Computed values

With PET-OMAD-S (machine-learned potential), we obtain for a Cl_{S} center in orthorhombic AgBiBr2S (space group Cmcm, orthorhombic) (1 in 6) (remark: doubtful: it includes the strain energy of another functional's geometry) a substitutional energy of 0.10 eV.
Calculations on a Ni_{Nb} center in triclinic niobium(V) oxide (space group P-1, triclinic) (1 in 8) with r²SCAN yield a substitutional energy of 10.36 eV.
Calculations on a Te_{As} center (site 3 of 3) in monoclinic Al7As5N2 (space group Cm, monoclinic) (1 in 10) with GGA-PBEsol (remark: doubtful: it relaxed to a cell whose proportions differ from the given one's by over 8%) yield a substitutional energy of 0.46 eV.
With MS-B86bl, we obtain for a Hf_{Zr} center (site 1 of 2) in hexagonal AsPdZr (space group P63/mmc, hexagonal) (1 in 16) (remark: doubtful: it includes the strain energy of another functional's geometry) a substitutional energy of 0.53 eV.
Calculations on an In_{Mo} center (site 1 of 2) in gamma'-molybdenum monocarbide (1 in 16) with DFT-LDA (remark: doubtful: it includes the strain energy of another functional's geometry) yield a substitutional energy of 5.67 eV.
Calculations on a Sc_{Ti} center in MAX-phase CGaTi2 (1 in 16) with r²SCAN+SOC yield a substitutional energy of 0.55 eV.
Calculations on a Hg_{Al} center in tetragonal AlMg4Sn (space group P4/mmm, tetragonal) (1 in 4) with PET-OMat-S (machine-learned potential) yield a substitutional energy of -0.82 eV.
Calculations on a Ge_{Sb} center (next to 4 Ga) in orthorhombic AlGa3Sb4 (space group C2221, orthorhombic) (1 in 16) with GGA-PBEsol (remark: doubtful) yield a substitutional energy of 0.38 eV.
Calculations on a Ta_{W} center (next to 8 W) in cubic MoW3 (space group Fm-3m, cubic) (1 in 24) with r²SCAN (remark: doubtful) yield a substitutional energy of -0.44 eV.
Calculations on Ni substituting for Au (site 1 of 3) in PtAu3 (space group Pmm2) (1 in 24) with PET-OMat-S (machine-learned potential) yield a substitutional energy of 0.27 eV.
Calculations on a Ga_{Ge} center in monoclinic GeSi2Sn2 (space group C2/m, monoclinic) (1 in 6) with r²SCAN yield a substitutional energy of 0.03 eV.
With HSE, we obtain for a Hg_{Zn} center (4-fold site) in orthorhombic Ca2GaGe4Zn3 (space group C222, orthorhombic) (1 in 9) a substitutional energy of 0.46 eV.
Calculations on an Ag_{Mg} center in tetragonal GeMg2PtSr (space group I4mm, tetragonal) (1 in 10) with optPBE-vdW (remark: doubtful: it includes the strain energy of another functional's geometry) yield a substitutional energy of 0.75 eV.
With SevenNet-l3i5+D3(BJ) (machine-learned potential), we obtain for a Zn_{Ag} center in rhombohedral Ag3Bi2CsRb2 (space group R-3m, rhombohedral) (1 in 12) a substitutional energy of -0.09 eV.
Calculations on a Pb_{Ag} center in monoclinic Ag2SiTe3 (space group Cm, monoclinic) (1 in 12) with PET-OMAD-S (machine-learned potential) yield a substitutional energy of 0.18 eV.
Calculations on a Ge_{Al} center in tetragonal AlTa2W (space group P4/mmm, tetragonal) (1 in 8) with HSE yield a substitutional energy of 0.13 eV.